First-principles data

Calculations on orthorhombic copper niobate with r2SCAN meta-GGA yield a relative change in cell parameter a (%) for a relative volume change of 1% of 0.35, a per cent change in b-axis length for a unit-cell volume change of 1 per cent of 0.20 and a percent change in lattice parameter c per 1% change in volume of 0.46.
Calculations on electrons in Rb2U3O8(TeO3)2 (P-1) with HSE06+SOC (remark: The electrons are so heavy that they may hop rather than move in bands, which the calculation assumes) yield a S at carrier concentration 1e+18 cm⁻³ and T = 600 K of -777 μV K⁻¹, a S at carrier concentration 1e+19 cm⁻³ and T = 600 K of -578 μV K⁻¹, a S at carrier concentration 1e+20 cm⁻³ and T = 600 K of -380 μV K⁻¹ and a S at carrier concentration 1e+21 cm⁻³ and T = 600 K of -177 μV K⁻¹.
With r2SCAN+rVV10, we obtain for InSe (Pnnm) (at 300 K) a lattice thermal conductivity of 3.9 W/mK, a lattice contribution to thermal conductivity in the isotopically pure limit of 4.0 W/mK, a lattice thermal conductivity of a polycrystal with 100 nm grains of 2.4 W/mK, a lattice heat diffusivity of 2.6 mm²/s, a volumetric heat capacity at constant volume of 1.52 MJ/(m³ K) and a mode-heat-capacity-weighted average anharmonic linewidth as a percentage of frequency of 1.5. Experimentally, InSe (γ, R3m) has a thermal conductivity of 1.74 W/(m K) (along c).
With r2SCAN+U, we obtain for VMg2O3 (No. 71) (calculated at 600 K) a 50% thermal conductivity accumulation frequency of 139 cm⁻¹ and a 90% thermal conductivity accumulation frequency of 325 cm⁻¹.